DFT results

At the PBEsol ΔSCF on r2SCAN geometries level, the Hf–Y complex (Hf$_{\mathrm{Al}}$–Y$_{\mathrm{Al}}$) in α-alumina (#167) (charge -1, atom: Hf with 6 O at 1.96 to 2.29 Å, part of the defect) (remark: such values missed their lab check, which had only other elements; the frozen core may make Hf's shifts 10 to 20% too large) shows a Hf 4f XPS chemical shift vs. Hf on the Al site (q = +1) of -2.97 eV.
At the HSE06 ΔSCF level, a Hf atom (bonded to 5 O at 2.00 to 2.19 Å and 1 N at 2.17 Å; bonded to the added N; 1.5 Å into the amorphous HfO2 from the interface) at N on O's site with added H (charge 0; 0.9 Å into the amorphous In3GaZn2O8 from the interface) in a stack of a-HfO$_2$ on a-In$_3$GaZn$_2$O$_8$ (remark: atoms' shifts narrowly missed their lab check; one small model of the interface; the frozen core made Hf's shifts 21% too large in test molecules) shows an E$_B$(Hf 4f, with defect) − E$_B$(Hf 4f, same atom without defect) of -0.05 eV.
According to r2SCAN ΔSCF, the Hf–vacancy complex (Hf$_{\mathrm{La}}$–V$_{\mathrm{O}}$) in hexagonal lanthanum oxide (#164) (charge +3, on the O site with 4 La at 2.37 to 2.45 Å, atom: Hf with 6 O at 2.12 to 2.16 Å, part of the defect) (remark: such values missed their lab check, which had only other elements; the frozen core may make Hf's shifts 10 to 20% too large) has a Hf 4f XPS chemical shift vs. Hf on the La site (q = +1) of 0.07 eV, an initial-state component of the Hf 4f XPS chemical shift, referenced to hafnium substituting for lanthanum in the +1 charge state of 0.06 eV and a final-state screening term in ΔE$_B$(Hf 4f) relative to Hf_La(q = +1) of 0.01 eV.
At the PBEsol ΔSCF on HSE06 geometries level, a Hf atom (bonded to 6 O at 1.98 to 2.34 Å; 2.3 Å from the defect's centre; 0.8 Å into the amorphous HfO2 from the interface) at an O vacancy (charge 0; 1.9 Å into the amorphous HfO2 from the interface) in a stack of a-HfO$_2$ on a-InGaZnO$_4$ (remark: atoms' shifts narrowly missed their lab check; one small model of the interface; includes a wider rearrangement of the stack; atoms move off their sites; the carrier is trapped on other atoms nearby; the frozen core made Hf's shifts 21% too large in test molecules) shows an E$_B$(Hf 4f, with defect) − E$_B$(Hf 4f, same atom without defect) of -0.16 eV, an initial-state Hf 4f binding energy shift relative to the same atom in the defect-free structure of -0.16 eV and a final-state relaxation contribution to the Hf 4f BE shift vs. the same atom with no defect of 0.00 eV.
According to r2SCAN ΔSCF, the N–Sr complex (N$_{\mathrm{O}}$–Sr$_{\mathrm{Hf}}$) in monoclinic hafnium oxide (charge -1, on the O site with 3 Hf at 2.04 to 2.14 Å, atom: Hf with 6 O at 1.96 to 2.40 Å and 1 N at 2.10 Å, 2.1 Å from the defect) (remark: such values missed their lab check, which had only other elements; the frozen core may make Hf's shifts 10 to 20% too large) has a Hf 4f core-level shift (CLS) referenced to the ideal bulk crystal of -0.63 eV, an initial-state Hf 4f binding-energy shift with respect to the pristine crystal of -0.58 eV and a screening contribution to the Hf 4f binding-energy shift with respect to the pristine crystal of -0.05 eV.
According to PBEsol ΔSCF on r2SCAN geometries, the La–H complex (La$_{\mathrm{Zr}}$–H$_{\mathrm{i}}$) in ordered Hf$_{0.5}$Zr$_{0.5}$O$_2$ (#7) (polar orthorhombic phase, Hf and Zr in alternate (001) planes, charge 0, atom: Hf with 7 O at 2.02 to 2.29 Å, 3.8 Å from the defect) (remark: such values missed their lab check, which had only other elements; the frozen core may make Hf's shifts 10 to 20% too large) has a Hf 4f core-level shift (CLS) referenced to the ideal bulk crystal of -0.15 eV.
According to r2SCAN ΔSCF on HSE06 geometries, a Hf atom (bonded to 6 O at 1.98 to 2.13 Å; 3.5 Å from the defect's centre; 3.4 Å into the amorphous HfO2 from the interface) at interstitial H (charge +1; 5.8 Å into the amorphous HfO2 from the interface) in a stack of a-HfO$_2$ on a-SiO$_2$ (remark: atoms' shifts narrowly missed their lab check; one small model of the interface; the frozen core made Hf's shifts 21% too large in test molecules) has an E$_B$(Hf 4f, with defect) − E$_B$(Hf 4f, same atom without defect) of 0.13 eV.
At the HSE06 ΔSCF on r2SCAN geometries level, the Hf–vacancy complex (Hf$_{\mathrm{Al}}$–V$_{\mathrm{La}}$) in rhombohedral lanthanum aluminate (#167) (charge -2, atom: Hf with 6 O at 1.97 to 2.07 Å, part of the defect) (remark: such values missed their lab check, which had only other elements; the frozen core may make Hf's shifts 10 to 20% too large) shows a Hf 4f XPS chemical shift vs. Hf on the Al site (q = +1) of -0.36 eV.
According to HSE06 ΔSCF on r2SCAN geometries, the Hf–Sc complex (Hf$_{\mathrm{Zr}}$–Sc$_{\mathrm{Zr}}$) in monoclinic zirconia (#14) (charge -1, atom: Hf with 7 O at 2.06 to 2.26 Å, part of the defect) (remark: such values missed their lab check, which had only other elements; the frozen core may make Hf's shifts 10 to 20% too large) has a Hf 4f XPS chemical shift vs. Hf on the Zr site (q = 0) of -0.19 eV.
According to LAK ΔSCF on r2SCAN geometries, a Hf atom (bonded to 6 O at 1.96 to 2.61 Å; 2.8 Å from the defect's centre; 2.8 Å into the monoclinic HfO2(010) from the electrode's outer plane) at an O vacancy (3.9 Å into the monoclinic HfO2(010) from the electrode's outer plane) in a stack of monoclinic HfO2(010) between W(110) electrodes with 5.6 more O per nm² (remark: atoms' shifts narrowly missed their lab check; one small model of the interface; includes a wider rearrangement of the stack; a final state screened by an electron from the metal, up to 1 eV under the poorly screened one; the shift's zero is unsure by a few tenths of an eV; the frozen core made Hf's shifts 21% too large in test molecules) has a Hf 4f binding energy shift referenced to the average in defect-free monoclinic HfO$_2$(010) at 3–5.5 Å from the metal of -0.98 eV.
At the HSE06 ΔSCF level, a Hf atom (bonded to 7 O at 2.07 to 2.30 Å; 4.0 Å into the amorphous HfO2 from the SiO2/HfO2 interface nearest the channel's upper face) in a stack of HfO$_2$/SiO$_2$ on Si$_{0.75}$Ge$_{0.25}$(001) pseudomorphically strained to Si (remark: atoms' shifts narrowly missed their lab check; one small model of the interface; the alloy is an ordered stand-in; a final state kept from drawing electrons into an empty level; the frozen core made Hf's shifts 21% too large in test molecules) shows a Hf 4f binding energy shift relative to the average inside the amorphous HfO$_2$ of 0.06 eV.
According to PBEsol ΔSCF on HSE06 geometries, a Hf atom (bonded to 6 O at 2.11 to 2.23 Å and 1 F at 2.11 Å; bonded to the added F; 5.2 Å into the amorphous HfO2 from the interface) at an O vacancy with added F (charge +1; 5.5 Å into the amorphous HfO2 from the interface) in a stack of a-HfO$_2$ on a-In$_2$O$_3$ (remark: atoms' shifts narrowly missed their lab check; one small model of the interface; the frozen core made Hf's shifts 21% too large in test molecules) has a Hf 4f binding energy shift relative to the average inside the defect-free amorphous HfO$_2$ of 0.67 eV, a Hf 4f core-level shift in the initial-state approximation, relative to the average for atoms inside the amorphous HfO$_2$ in the absence of the defect of 0.70 eV and a Hf 4f final-state shift, referenced to the mean peak position in the interior of the pristine amorphous HfO$_2$ of -0.03 eV.